Computed values

Q: What does r2SCAN+rVV10 give for BN (space group P-6m2) (+3% biaxial strain in the (0001) plane)?
A: The E(ε) − E(0) is 51.31 meV atom⁻¹ and the mean in-plane normal stress in the tension-positive convention is 29.66 GPa.